DFT results

In experiments on CoFe (Pm-3m), the ordered moment is 2.9 μB (for Fe). Calculations on B2 CoFe (Pm-3m) with PBEsol yield a DOS within ~0.2 eV of EF of 0.760 states/eV per atom, a mean Fermi velocity ⟨vF⟩ of 3.703 10⁵ m/s, a spin polarisation near the Fermi level of -59.31 % and a largest on-site spin moment of 2.714 μ_B.